PET-OMat-S (machine-learned potential) predicts that intermetallic Zr5Ni3 (P4/mmm, No. 123) has an elastic stiffness c44 of 36.42 GPa, an isotropic Poisson ratio (VRH) of 0.368, a longitudinal wave speed cL in a polycrystal of 4.646 km/s, a shear sound speed (polycrystalline) of 2.125 km/s and an elastic Debye temperature θD of 271.8 K.
DFT (LDA) predicts that LiNbOsPb (F-43m) has an elastic stiffness c44 of 76.00 GPa, an isotropic Poisson ratio (VRH) of 0.349, a longitudinal wave speed cL in a polycrystal of 4.442 km/s, a shear sound speed (polycrystalline) of 2.140 km/s and an elastic Debye temperature θD of 285.4 K.
DFT (PBEsol) predicts that Al2AsIn4Sb5 (P3m1, No. 156) has an elastic stiffness c44 of 20.77 GPa, an isotropic Poisson ratio (VRH) of 0.292, a Vickers hardness HV from an empirical formula of 3.462 GPa, a longitudinal wave speed cL in a polycrystal of 3.865 km/s, a shear sound speed (polycrystalline) of 2.094 km/s and an elastic Debye temperature θD of 219.9 K.
PET-OMAD-S (machine-learned potential) predicts that Y3TiB8 (yttrium titanium boride) (P6/mmm, No. 191) has an elastic stiffness c44 of 166.8 GPa, a highest zone-center phonon frequency of the computed cell of 794.7 cm^-1, a mixing enthalpy with respect to P6/mmm YB2 and P6/mmm TiB2 of 54.74 meV per atom, an isotropic Poisson ratio (VRH) of 0.144, a longitudinal wave speed cL in a polycrystal of 8.801 km/s and a shear sound speed (polycrystalline) of 5.674 km/s.
PET-OMat-S (machine-learned potential) gives intermetallic Cu2Al7 (P-31m, No. 162) an elastic stiffness c44 of 43.96 GPa, an isotropic Poisson ratio (VRH) of 0.335, a longitudinal wave speed cL in a polycrystal of 6.108 km/s, a shear sound speed (polycrystalline) of 3.045 km/s and an elastic Debye temperature θD of 411.4 K.
PET-MAD-S 1.6 (machine-learned potential) gives CaCu2Si (calcium copper silicide) (P6_3/mmc, No. 194) an elastic stiffness c44 of 21.64 GPa, an isotropic Poisson ratio (VRH) of 0.253, a longitudinal wave speed cL in a polycrystal of 5.323 km/s, a shear sound speed (polycrystalline) of 3.061 km/s and an elastic Debye temperature θD of 386.6 K.
PET-OMat-S (machine-learned potential) predicts that VB3 (R-3m) has an elastic stiffness c44 of 214.2 GPa, an isotropic Poisson ratio (VRH) of 0.170, a longitudinal wave speed cL in a polycrystal of 11.10 km/s, a shear sound speed (polycrystalline) of 6.995 km/s and an elastic Debye temperature θD of 1125 K.
Hartree-Fock predicts that LiFeZr2O6 (lithium iron zirconium oxide) (R3, No. 146) has an elastic stiffness c44 of 69.85 GPa, a highest spin moment of any atom of 4.616 μ_B, an isotropic Poisson ratio (VRH) of 0.278, a longitudinal wave speed cL in a polycrystal of 7.402 km/s, a shear sound speed (polycrystalline) of 4.108 km/s and an elastic Debye temperature θD of 598.6 K.
MACE-MPA-0 (machine-learned potential) predicts that NiCu2Si (nickel copper silicide) (I4/mmm, No. 139) has an elastic stiffness c44 of 71.67 GPa and an isotropic Poisson ratio (VRH) of 0.389.
SevenNet-0 (machine-learned potential) gives GeMgN2 (I-42d, No. 122) an elastic stiffness c44 of 113.7 GPa, an isotropic Poisson ratio (VRH) of 0.290, a longitudinal wave speed cL in a polycrystal of 7.538 km/s, a shear sound speed (polycrystalline) of 4.101 km/s and an elastic Debye temperature θD of 593.8 K.
SevenNet-0 (machine-learned potential) predicts that Rb2NaNbSe4 (rubidium sodium niobium selenide) (I-42m, No. 121) has an elastic stiffness c44 of 1.46 GPa and an isotropic Poisson ratio (VRH) of 0.368.
PET-OMat-S (machine-learned potential) gives intermetallic HfTiAuCu (P4mm, No. 99) an elastic stiffness c44 of 86.53 GPa, an isotropic Poisson ratio (VRH) of 0.278, a longitudinal wave speed cL in a polycrystal of 4.346 km/s, a shear sound speed (polycrystalline) of 2.409 km/s and an elastic Debye temperature θD of 311.0 K.